gaseous PPhCl2, name: dichloro(phenyl)phosphine
functional: binary-encounter-Bethe (BEB) theory on Hartree-Fock orbitals with an ωB97M-V threshold
remark: not checked against measurements
total EI cross section (10 eV): 0.114 Å²
total EI cross section (12 eV): 1.03 Å²
total EI cross section (15 eV): 3.15 Å²
total EI cross section (20 eV): 7.73 Å²
total EI cross section (30 eV): 14.4 Å²
total EI cross section (50 eV): 20.0 Å²

gaseous PH2Me, name: methylphosphine
functional: binary-encounter-Bethe (BEB) theory on Hartree-Fock orbitals with an ωB97M-V threshold
remark: not checked against measurements
total EI cross section (10 eV): 0.0686 Å²
total EI cross section (12 eV): 0.482 Å²
total EI cross section (15 eV): 1.29 Å²
total EI cross section (20 eV): 3.05 Å²
total EI cross section (30 eV): 5.45 Å²
total EI cross section (50 eV): 7.18 Å²

gaseous Ge(SH)4, name: tetrakis(sulfanyl)germane
functional: binary-encounter-Bethe (BEB) theory on Hartree-Fock orbitals with an ωB97M-V threshold
remark: not checked against measurements
total EI cross section (10 eV): 0.0723 Å²
total EI cross section (12 eV): 1.04 Å²
total EI cross section (15 eV): 3.60 Å²
total EI cross section (20 eV): 8.28 Å²
total EI cross section (30 eV): 14.0 Å²
total EI cross section (50 eV): 18.0 Å²

gaseous RhS, name: rhodium monosulfide
functional: binary-encounter-Bethe (BEB) theory on Hartree-Fock orbitals with an ωB97M-V threshold
remark: not checked against measurements; Hartree-Fock's electronic state may differ from DFT's
total EI cross section (10 eV): 0.383 Å²
total EI cross section (12 eV): 1.24 Å²
total EI cross section (15 eV): 2.69 Å²
total EI cross section (20 eV): 4.83 Å²
total EI cross section (30 eV): 7.38 Å²
total EI cross section (50 eV): 9.16 Å²

gaseous Li(OH), name: hydroxolithium
functional: binary-encounter-Bethe (BEB) theory on Hartree-Fock orbitals with an ωB97M-V threshold
remark: not checked against measurements
total EI cross section (10 eV): 0.172 Å²
total EI cross section (12 eV): 0.636 Å²
total EI cross section (15 eV): 1.26 Å²
total EI cross section (20 eV): 2.21 Å²
total EI cross section (30 eV): 3.33 Å²
total EI cross section (50 eV): 4.20 Å²

gaseous IrF, name: iridium monofluoride
functional: binary-encounter-Bethe (BEB) theory on Hartree-Fock orbitals with an ωB97M-V threshold
remark: not checked against measurements; its ionization threshold is unsure; Hartree-Fock's electronic state may differ from DFT's
total EI cross section (10 eV): 0.0619 Å²
total EI cross section (12 eV): 0.324 Å²
total EI cross section (15 eV): 1.03 Å²
total EI cross section (20 eV): 2.38 Å²
total EI cross section (30 eV): 4.33 Å²
total EI cross section (50 eV): 5.92 Å²

gaseous LaH3, name: lanthanum trihydride
functional: binary-encounter-Bethe (BEB) theory on Hartree-Fock orbitals with an ωB97M-V threshold
remark: not checked against measurements; Hartree-Fock's electronic state may differ from DFT's
total EI cross section (10 eV): 0.445 Å²
total EI cross section (12 eV): 1.86 Å²
total EI cross section (15 eV): 3.66 Å²
total EI cross section (20 eV): 5.61 Å²
total EI cross section (30 eV): 7.36 Å²
total EI cross section (50 eV): 8.27 Å²

gaseous FeCl(CO), name: carbonylchloroiron
functional: binary-encounter-Bethe (BEB) theory on Hartree-Fock orbitals with an ωB97M-V threshold
remark: not checked against measurements; Hartree-Fock's electronic state may differ from DFT's
total EI cross section (10 eV): 0.0839 Å²
total EI cross section (12 eV): 0.225 Å²
total EI cross section (15 eV): 1.08 Å²
total EI cross section (20 eV): 2.80 Å²
total EI cross section (30 eV): 5.47 Å²
total EI cross section (50 eV): 7.83 Å²

gaseous InMe2(CF3), name: dimethyl(trifluoromethyl)indium
functional: binary-encounter-Bethe (BEB) theory on Hartree-Fock orbitals with an ωB97M-V threshold
remark: not checked against measurements
total EI cross section (10 eV): 0.0231 Å²
total EI cross section (12 eV): 0.395 Å²
total EI cross section (15 eV): 1.07 Å²
total EI cross section (20 eV): 3.39 Å²
total EI cross section (30 eV): 7.53 Å²
total EI cross section (50 eV): 11.8 Å²

gaseous RhOI, name: iodooxorhodium
functional: binary-encounter-Bethe (BEB) theory on Hartree-Fock orbitals with an ωB97M-V threshold
remark: not checked against measurements; its ionization threshold is unsure; Hartree-Fock's electronic state may differ from DFT's
total EI cross section (10 eV): 0.231 Å²
total EI cross section (12 eV): 1.23 Å²
total EI cross section (15 eV): 2.86 Å²
total EI cross section (20 eV): 5.37 Å²
total EI cross section (30 eV): 8.52 Å²
total EI cross section (50 eV): 10.8 Å²

gaseous CF2I2, name: difluorodiiodomethane
functional: binary-encounter-Bethe (BEB) theory on Hartree-Fock orbitals with an ωB97M-V threshold
remark: not checked against measurements
total EI cross section (10 eV): 0.0623 Å²
total EI cross section (12 eV): 0.910 Å²
total EI cross section (15 eV): 2.96 Å²
total EI cross section (20 eV): 5.73 Å²
total EI cross section (30 eV): 9.39 Å²
total EI cross section (50 eV): 12.2 Å²

gaseous ZrCl2Br, name: bromodichlorozirconium
functional: binary-encounter-Bethe (BEB) theory on Hartree-Fock orbitals with an ωB97M-V threshold
remark: not checked against measurements; Hartree-Fock's electronic state may differ from DFT's
total EI cross section (10 eV): 0.223 Å²
total EI cross section (12 eV): 0.449 Å²
total EI cross section (15 eV): 2.22 Å²
total EI cross section (20 eV): 5.93 Å²
total EI cross section (30 eV): 10.3 Å²
total EI cross section (50 eV): 13.4 Å²